{"compound": "H6HfK2", "space_group": "P-62m, No. 189", "system": "K-site Tb (TbK), at the chemical potentials of the host's decomposition phases", "method": "r2SCAN with HSE06 band edges", "formation energy (charge +2, Fermi level at VBM) [eV]": -4.64, "formation energy (charge +1, Fermi level at VBM) [eV]": -1.18, "formation energy (charge 0, Fermi level at VBM) [eV]": 2.83, "formation energy (charge -1, Fermi level at VBM) [eV]": 7.39, "formation energy (charge -2, Fermi level at VBM) [eV]": 12.97}
{"compound": "L10 FeNi", "system": "neutral Fe vacancy (VFe), under iron-rich conditions", "method": "r²SCAN", "defect formation energy [eV]": 1.96}
{"compound": "Ta0.75Ti2.25Ge", "space_group": "I-4, No. 82", "system": "random alloy", "method": "r²SCAN", "formation energy from the elements [eV per atom]": -0.46}
{"compound": "TbIr4B4", "space_group": "P42/n", "system": "(001) surface, ending in Ir2B2 over Tb", "method": "r²SCAN", "displacement of surface boron atoms away from the middle of the slab [angstrom]": -0.17, "displacement of surface iridium atoms away from the middle of the slab [angstrom]": -0.22}
{"compound": "S4Se4SiV4(210) surface", "space_group": "F-43m, No. 216", "system": "terminated by Se (out of VSe) over S (out of SeS2), V, SeS (out of SeS2), V (out of VSe) and Si", "method": "r²SCAN", "γ_surf [J/m2]": 0.45}
{"compound": "LiNbO3-type MgTiO3", "space_group": "R3c", "system": "(11-20) surface, ending in O over O and O, from the bulk band edges", "method": "r²SCAN", "electron affinity (EA) [eV]": 3.50}
{"compound": "bismuth orthoarsenate", "space_group": "P21/c, No. 14", "system": "O-site Cl (ClO), atomic position 4e: 0.16, 0.5, 0.24", "method": "r2SCAN with HSE06 band edges", "(+/-) transition level above the valence band [eV]": 3.16, "(+/-) transition level below the conduction band [eV]": 1.66}
{"compound": "Bi2F12Zn(010) surface", "space_group": "P-1, No. 2", "system": "terminated by a half layer of F over Bi, a half layer of F and Zn, from the bulk band edges", "method": "r2SCAN+rVV10", "ionization potential (IP) [eV]": 11.04}
{"compound": "Bi2O2(SO4)", "space_group": "C2/c", "system": "(110) surface, ending in Bi over Bi and 5 O, from the bulk band edges", "method": "r²SCAN", "ionization potential (IP) [eV]": 5.66}
{"compound": "Zn0.625Be0.375SiN2", "space_group": "Pna21, No. 33", "system": "random alloy", "method": "HSE06", "computed energy gap including spin-orbit interaction [eV]": 5.68, "computed minimum direct energy gap [eV]": 5.83, "computed band gap bowing parameter [eV]": 1.67}
{"compound": "NaHoSe2", "space_group": "R-3m", "system": "(10-14) surface, ending in NaHoSe2 over NaHoSe2", "method": "r2SCAN+rVV10", "displacement of surface selenium atoms away from the middle of the slab [angstrom]": 0.05, "displacement of surface sodium atoms away from the middle of the slab [angstrom]": 0.02, "displacement of surface holmium atoms away from the middle of the slab [angstrom]": -0.20}
{"compound": "hexagonal BaVS3", "space_group": "P63/mmc", "system": "(11-20) surface, ending in S over BaVS", "method": "r²SCAN", "γ_surf [J/m2]": 0.39}